First-principles data

Within r2SCAN, Mg₂SiO₄ [Fd-3m, cubic] (ε_biax = -2.4% in the (001) plane) is found to have a lowest zone-centre optic mode frequency (negative when imaginary) of 206.1 cm-1, an average high-frequency dielectric constant of 2.889, an isotropically averaged refractive index n(λ → ∞) of 1.700 and a birefringence (n_e − n_o) of 0.016. Measurements on unstrained Mg2SiO4 (forsterite, Pnma) find a refractive index of 1.66 (at 589 nm) and a size of the birefringence of 0.035 (at 589 nm, gamma minus alpha).

Within PBEsol, Ir₂CuAgAl₄ [C222, orthorhombic] is found to have a bulk modulus K of 185 GPa.

Within PET-OMat-S (machine-learned potential), SrMgAg2Zn2 [P-3m1] is found to have a lowest zone-centre optic mode frequency (negative when imaginary) of 55.93 cm-1.

V₆RuMo [Amm2, orthorhombic] was studied in r2SCAN, where its electron-phonon coupling parameter equals 0.659 and its mean free path of electrons at room temperature equals 4.144 nm.